Computed values

At the TASK level, interstitial oxygen near the interface between amorphous HfO$_2$ and the underlying amorphous In$_2$O$_3$ (1.4 Å into the amorphous In2O3 from interface 1, bonded to 2 In + 1 O at charge +2, bonded to 4 In at charge -2) (remark: one site in one model; the glass itself may hold the carrier; not converged with the cell's size; the same calculation in HSE06 missed its lab check) shows a (0/-2) charge transition level above the VBM of amorphous In$_2$O$_3$ of 0.88 eV.